First-principles data

A Pb dopant on a Hf site in HfTi₄NbN₆ (P4mm) (1 in 4) was studied in r2SCAN (remark: doubtful), where its substitutional energy equals 6.79 eV.
Within r2SCAN+rVV10, a Sb dopant on a Ge site (5-fold site) in Y₂Cu₄AlGe₃ (C222) (1 in 9) is found to have a substitutional energy of 0.19 eV.
A Fe dopant on a Mn site in Na₂MnTeO₆ (R3) (1 in 4) was studied in r2SCAN+rVV10, where its substitutional energy equals 2.53 eV.
Within PBEsol, an As dopant on a P site (site 5 of 5) in Ba₂P₇Br (P2₁/m) (1 in 28) (remark: doubtful: the cell isn't fully relaxed) is found to have a substitutional energy of 0.27 eV.
Within r2SCAN+rVV10, an Au dopant on a Fe site (next to 4 Fe and 4 Ga) in D03 Fe₃Ga (1 in 24) is found to have a substitutional energy of 0.12 eV.
Within WC, a Ru dopant on an As site in InAsS₄ (I-4) (1 in 5) (remark: doubtful: it includes the strain energy of another functional's geometry) is found to have a substitutional energy of 0.31 eV.
A Pb dopant on an Al site in chalcopyrite CuAlS₂ (1 in 8) was studied in PBEsol, where its substitutional energy equals 2.95 eV.
Cu substituting for Fe in FePt2Ni (P4/mmm) (1 in 8) was studied in BLYP (remark: doubtful: it includes the strain energy of another functional's geometry), where its substitutional energy equals 0.25 eV.
A S dopant on an O site in HHgOF (P2₁2₁2₁) (1 in 8) was studied in LDA (remark: doubtful: it includes the strain energy of another functional's geometry), where its substitutional energy equals 1.50 eV.
A Sr dopant on a vanadium site in ilmenite-type CuVO₃ (R-3) (1 in 8) was studied in r2SCAN, where its substitutional energy equals 1.79 eV.
Fe substituting for Co in TaNbRu5Co (P4/mmm) (1 in 4) was studied in PBEsol, where its substitutional energy equals 0.22 eV.
Se substituting for O (site 2 of 3) in Sr2SnO4 (P42/ncm) (1 in 16) was studied in HSE06 (remark: doubtful: it includes the strain energy of another functional's geometry), where its substitutional energy equals 4.78 eV.
Si substituting for Sb in SbAs3Te6 (P21/m) (1 in 4) was studied in r2SCAN+rVV10 (remark: doubtful: it includes the strain energy of another functional's geometry), where its substitutional energy equals 0.88 eV.
Within PET-MAD-S 1.6 (machine-learned potential), a Nb dopant on a Ta site in Ta₄FeP (P4/mcc) (1 in 16) is found to have a substitutional energy of 0.02 eV.
A N dopant on an O site in Al₂CO (I-42d) (1 in 8) was studied in TM, where its substitutional energy equals 3.90 eV.
Within r2SCAN+D3(BJ)-ATM, a Cl dopant on a Se site in a sheet of Mo₂SSeTe₂ (1 in 6) (remark: doubtful: it includes the strain energy of another functional's geometry) is found to have a substitutional energy of 0.73 eV.